DFT results

With TASK, we obtain for Sn_Ga (site 2 of 2) in monoclinic Ga3N8Sc5 (P2/m) (1-in-6 replacement) a computed largest eigenvalue gap in the neighborhood of the Fermi level of 2.004 eV and a computed energy gap between occupied and unoccupied states of 0.000 eV.